DFT results

Compound; Symmetry; Case; Functional; Remark; Binding energy of interstitial sulfur to the vacancy excluding ZPE (positive for attraction) [eV]; S–vacancy binding energy (relative to interstitial S, positive for attraction, with r2SCAN ZPE correction) [eV]
cubic PtAl2; Fm-3m; V_Pt–S complex, sulfur with 8 Al in its first coordination shell; r²SCAN+rVV10 on rescaled r²SCAN geometries; "not checked against measurements; the lowest interstitial has a host atom off its site, which may take a high barrier to reach; in the undisturbed crystal it would dissolve less, bind to vacancies much more strongly and perhaps move faster"; 2.41; 2.42
tetragonal NbAl3; I4/mmm; V_Al–S complex, energetically preferred site on the aluminum sublattice, sulfur adjacent to 4 Nb and 8 Al; PBEsol on rescaled r²SCAN geometries; not checked against measurements; 4.27; 4.31